Computed values

- heavily doped AlSb (F-43m) with 3.12% substitution of Al by Sn ([Sn] = 5.4×10²⁰ cm⁻³), non-SOC calculation, ordered array of charge-neutral dopants, undoped r2SCAN+rVV10 cell parameters: HSE06 on r2SCAN geometries (remark: not checked against measurements) ΔE<sub>VBM</sub> (doped minus undoped, host cores aligned) -0.018 eV, Bloch character retained by the valence band edge 99 %, Sn-projected weight of the valence-band edge 0.9 %, E<sub>v</sub>(minority spin) − E<sub>v</sub>(majority spin) 0.011 eV